{"compound": "the aqueous cleavage of the Si-Si bond of SiH3-SiH3 (a cluster model of silicon) by water", "system": "1 further explicit water, in pure water, direct path with no adduct", "method": "ωB97M-V/SMD//B3LYP-D4", "remark": "this method missed its lab check", "ΔG‡(25 °C, largest rise from reactants or any earlier minimum) [kJ mol⁻¹]": 154.2, "log10(k_Eyring/s⁻¹) per bond at 25 °C in pure water": -14.2}
{"compound": "amorphous In-Ga-Zn-O (In:Ga:Zn = 3:2:1)", "system": "Ga atom (bonded to 5 O; 2.49 Å from the defect) at interstitial H (charge +1; as a hydroxyl; nearest metals Ga at 2.5 Å, In at 2.6 Å, In at 2.8 Å, In at 3.1 Å and In at 3.3 Å)", "method": "LAK on r2SCAN geometries", "remark": "such values missed their lab check; a learned potential made the glass", "⁷¹Ga quadrupolar coupling constant C_Q [MHz]": -14.0}
{"compound": "reaction Si2H6* → 2 SiH3* on Si-terminated tetragonal MoSi2(112) precovered with 4.0 N(CH3)2 per nm²", "system": "cell cross-section 1.24 nm^2", "method": "rev-vdW-DF2", "remark": "not checked against measurements; an adsorbed state may be short-lived", "energy of reaction with all species adsorbed separately [eV]": -0.37}
{"compound": "5-atom Rh cluster on β-Si3N4(10-10) with 4.5 NH2 and 4.5 NH per nm²", "system": "energetically preferred flat adsorption geometry", "method": "r2SCAN+rVV10", "remark": "may include a change of the surface itself", "net spin magnetisation of the cluster by Hirshfeld partitioning [μB]": 0.8, "adhesion energy relative to the free cluster frozen in its supported geometry (positive = bound) [eV]": 3.93}
{"compound": "solid B3N9Cl6 (SMILES N#[N+]N1[B-](Cl)(Cl)N([N+]#N)[B-](Cl)(Cl)N([N+]#N)[B-]1(Cl)Cl)", "system": "molecular crystal, space group P21/c, 4 formula units per primitive cell", "method": "r2SCAN+rVV10//rev-vdW-DF2", "remark": "the same calculation in rev-vdW-DF2 missed its lab check on differences between like compounds; melting and decomposition are ignored; a very soft mode may overstate the entropy and pressure", "log10 of the vapor pressure in Pa at 0 °C": -2.0, "log10 of the vapor pressure in Pa at 25 °C": -0.3, "log10 of the vapor pressure in Pa at 50 °C": 1.1, "log10 of the vapor pressure in Pa at 100 °C": 3.3, "T_subl at p_sat = 1 Torr [K]": 346}
{"compound": "Ti(N(CH3)2)4* → Ti(N(CH3)2)3* + N(CH3)2* over Si-terminated C54 TiSi2(111) at 5.5 preadsorbed I per nm²", "system": "cell cross-section 1.82 nm^2", "method": "rev-vdW-DF2", "remark": "this method missed its lab check on clean surfaces' barriers; the barrier may be too high, as the path starts above the reactants' lowest state; the layer rearranges into a higher form than its reference, and a lower one may exist", "barrier height from the adsorbed reactant to the transition state [eV]": 0.40}
{"compound": "Pd2Al3", "space_group": "P-3m1, No. 164", "system": "free-standing 0.63 nm thick (11-20) film, conduction along [0001] at 300 K, 3 atomic planes thick", "method": "PBEsol on rescaled r2SCAN geometries", "remark": "not checked against measurements", "ballistic conductance per unit width [G₀/nm]": 6.09, "Sharvin conductance per unit cross section G_Sh/A [×10¹⁵ S/m²]": 0.747, "Sharvin conductance per unit area relative to the bulk value": 1.62, "conductivity ratio σ/σ_bulk assuming equal, constant relaxation times": 1.39}
{"compound": "H-terminated Ge(100)-(2×1) (one H per dimer atom)", "system": "etch step (*Ge)2(*GeH)Ge• + CHF3(g) → (*Ge)2(*GeH)GeF + CHF2(g) (the dangling bond taking F from CHF3), supercell cross-section 1.28 nm²", "method": "r2SCAN+rVV10", "remark": "its k-points omit Γ, so the gap may be too wide", "theoretical HOMO–LUMO gap of the thin slab before the step, including surface states [eV]": 0.75, "theoretical thin-slab energy gap at the reaction saddle point, taking surface states into account [eV]": 0.65, "theoretical E_g (thin slab with surface states, after the step, any gaseous product desorbed) [eV]": 1.39}